1. As₅P, 2D sheet: HSE06 (remark: doubtful) ionization potential 4.4 eV
2. NpIr2Ge2 (space group I4/mmm): LDA near-Fermi-level density of states (DOS, window half-width ≈ 0.2 eV) 2.139 states/eV per atom, spin polarization near EF 81.38 %, maximum spin magnetic moment on a single atom 3.517 Bohr magnetons
3. Ag₄IrNi₃ (space group No. 160): PET-OMat-S (machine-learned potential) volume 15 Å³/atom
4. AuIn₃Ni (space group No. 10): MACE-MPA-0 (machine-learned potential) lowest optical-branch frequency at the BZ center (negative for an imaginary mode) 38.62 cm-1
5. Br₂Li₄O (space group No. 139), ε_biax = +1% in the (110) plane: GGA-PBEsol volume 15 Å³/atom
6. CoPtPd2 (space group I-4m2): GGA-PBEsol bulk modulus B 227 GPa
7. Zr2FeIr (space group P4/mmm): r²SCAN theoretical E_gap 0.0 eV
8. CaAl2As2 (space group R-3m): r²SCAN volume 23 Å³/atom
9. I₃Np, 2D sheet: EV93 ionization potential 4.3 eV
10. GaHfPdRu (space group No. 216): PBEsol+SOC theoretical E_gap 0.0 eV
11. Al₂Cu₃La (space group No. 191), fixed LaAg₃Al₂ cell: r2SCAN+rVV10 near-Fermi-level density of states (DOS, window half-width ≈ 0.2 eV) 0.519 states/eV per atom
12. PbGe2H6 (space group C2/m): HSE03 theoretical E_gap 0.3 eV